{"compound": "CoNi₂Si₆", "space_group": "C2/m, No. 12", "method": "DFT-r2SCAN", "lattice parameter a [Å]": 5.337, "cell length b [Å]": 5.340, "cell parameter along the c axis [Å]": 8.455, "volumetric mass density [g/cm³]": 5.008, "mean nearest-neighbor separation [Å]": 2.300, "lattice angle β of the conventional cell [°]": 108.4}
{"compound": "TaNb₅As₂P₄", "space_group": "P1, No. 1", "system": "neutral arsenic monovacancy (V_As) (site 1 of 2), 48-atom cell, chemical potentials of the pure elements", "method": "r2SCAN+SOC", "remark": "doubtful: it includes the strain energy of another functional's geometry", "formation energy E_f [eV]": 4.00}
{"compound": "Hf₄IrPd", "space_group": "P4/mcc, No. 124", "system": "nickel atom occupying a palladium lattice site (Ni_Pd), 1 out of 4", "method": "DFT-r2SCAN", "electronic density of states near the Fermi level (within about 0.4 eV) [states/eV per atom]": 1.012}
{"compound": "K2NaCdF6", "space_group": "I4/m", "system": "Hg substituting for Cd, 1 in 4", "method": "PET-OMat-S (machine-learned potential)", "ΔE_sub [eV]": 1.78}
{"compound": "TaPt₂SSe₅", "space_group": "Cm, No. 8", "system": "neutral tantalum monovacancy (V_Ta), 36-atom cell, chemical potentials of the pure elements", "method": "HSE06+D3(BJ)", "remark": "doubtful: it includes the strain energy of another functional's geometry", "formation energy E_f [eV]": 2.70}
{"compound": "Y₆SbTe₃S₂", "space_group": "C2/m, No. 12", "system": "neutral tellurium monovacancy (V_Te) (site 1 of 2), 36-atom cell, chemical potentials of the pure elements", "method": "DFT-HSE06", "remark": "doubtful: it includes the strain energy of another functional's geometry", "formation energy E_f [eV]": 3.85}
{"compound": "BaLiBiTe3", "space_group": "P21/m", "method": "DFT-HSE06", "mean interatomic distance between barium and its 10 nearest neighbouring atoms [Å]": 3.696}
{"compound": "RbAg3Se2", "space_group": "C2/m", "method": "DFT-HSE06", "theoretical electronic band gap [eV]": 0.88}
{"compound": "Cs₂CaCdI₆", "system": "(101̄0) surface slab, ≈7 Å thick, I → Br substitution at the outermost I sites", "method": "TASK", "theoretical electronic band gap [eV]": 4.16}
{"compound": "CaZrV₂O₈", "space_group": "I4̄m2, No. 119", "method": "DFT-r2SCAN", "theoretical electronic band gap [eV]": 2.86}
{"compound": "Co₆PdNi", "space_group": "P3m1, No. 156", "method": "SevenNet-0 (machine-learned potential)", "lowest zone-centre optic mode frequency (negative when imaginary) [1/cm]": 43.96}
{"compound": "Mo₂VS₃Se₃", "space_group": "Cm, No. 8", "system": "2D slab, 1 ML", "method": "DFT (LDA)", "remark": "doubtful", "work function φ [eV]": 5.75}
{"compound": "CaZnGa₃", "space_group": "I4̄m2, No. 119", "method": "DFT-r2SCAN", "electronic density of states near the Fermi level (within about 0.2 eV) [states/eV per atom]": 0.193}
{"compound": "TiPt₂Ga", "space_group": "Pmmn, No. 59", "method": "DFT-HSE06", "electronic density of states near the Fermi level (within about 0.4 eV) [states/eV per atom]": 0.393}
{"compound": "CaLa₂CoO₆", "space_group": "R3̄, No. 148", "method": "DFT-r2SCAN", "remark": "doubtful: the run may have ended in a false, metastable or unconverged electronic or spin state", "electronic density of states near the Fermi level (within about 0.4 eV) [states/eV per atom]": 0.330, "spin polarisation of the electronic states near the Fermi level [%]": -98.13, "max. atomic spin moment m_s [Bohr magnetons]": 0.797}
{"compound": "Hf2Zr2TaNb3Sn4", "space_group": "C2", "method": "optPBE-vdW", "remark": "doubtful: the cell and its end members may not have kept one structure", "mixing enthalpy with respect to I4mm HfZrNb₂Sn₂ and I4mm HfZrTa₂Sn₂ [meV per atom]": 0.118}
{"compound": "Ag5Al7", "space_group": "Pm", "system": "Pt substituting for Ag (site 4 of 5), 1 in 10", "method": "DFT (LDA)", "remark": "doubtful: it includes the strain energy of another functional's geometry", "ΔE_sub [eV]": -1.96}
{"compound": "SrZnSn₂(010) surface", "space_group": "P2₁/m, No. 11", "system": "d_slab = 6.8 Å", "method": "DFT-r2SCAN", "theoretical electronic band gap [eV]": 0.00}
{"compound": "ZrPd6Si4", "space_group": "P-6m2", "system": "In substituting for Pd (4-fold site), 1 in 18", "method": "DFT-PBEsol", "electronic density of states near the Fermi level (within about 0.4 eV) [states/eV per atom]": 0.375}
{"compound": "Sb₆Se₄Te₅", "space_group": "P1̄, No. 2", "system": "neutral hydrogen interstitial defect (Hᵢ), 30 atoms per supercell", "method": "r2SCAN+D3(BJ)", "largest displacement of a host atom [Å]": 0.263}
{"compound": "inverse Heusler Fe2CoSi", "space_group": "F-43m", "system": "neutral Co vacancy, 32-atom cell", "method": "WC", "electronic density of states near the Fermi level (within about 0.4 eV) [states/eV per atom]": 0.615, "spin polarisation of the electronic states near the Fermi level [%]": 12.03, "net spin magnetic moment per cell [Bohr magnetons]": 36.49, "max. atomic spin moment m_s [Bohr magnetons]": 2.523}
{"compound": "PtS₂Cl₂", "space_group": "C2/m, No. 12", "system": "2D slab, 4-layer", "method": "DFT (LDA)", "EA [eV]": 6.26}
{"compound": "Au2Bi3", "space_group": "P63/mmc", "system": "neutral Bi vacancy (6-fold site), 30-atom cell", "method": "DFT-PBEsol", "electronic density of states near the Fermi level (within about 0.4 eV) [states/eV per atom]": 0.440}
{"compound": "bismuth orthosilicate (Bi₄Si₃O₁₂)", "space_group": "I4̄3d, No. 220", "system": "titanium atom occupying a bismuth lattice site (Ti_Bi), 1 out of 8", "method": "TM", "remark": "doubtful: it includes the strain energy of another functional's geometry", "ΔE_sub [eV]": -2.55}